Calculated properties

Crystal, Symmetry, System, Theory, Result
(0001)-oriented CaCoSc₂SbI₄ surface, "R3m, #160", no spin, r²SCAN+rVV10, surface energy σ 0.10 J/m²
copper niobium sulfide (CuNbS₃), "Pnma, #62", (001) facet, r2SCAN, surface energy σ 0.16 J/m²
Cu16Cd7PdSi8Te8S24, Cm, -, r²SCANh, magnetic moment 0.00 μ_B/atom
TaPd₁₂ intermetallic, "Im3̄, #204", (111) facet, r2SCAN, surface energy σ 1.44 J/m²
Ba2AsF, P21/c, (102) surface, "HSE06, as a correction to r²SCAN+rVV10", "ionization energy I from DFT-HSE06 2.78 eV; E_vac − E_CBM (HSE06, most stable face) 0.84 eV"
Hg (mercury), "Fm3̄m, #225", (111) facet, r²SCAN+rVV10, surface energy σ 0.44 J/m²
Ba2MgH6, P-3m1, -, DD-r²SCANH with spin-orbit coupling, offset of the lowest direct gap above the band gap computed with DD-r²SCANH 0.10 eV
SrCaO2, P4/mmm, -, r2SCAN, mean atomic volume 15.6 Å³ per atom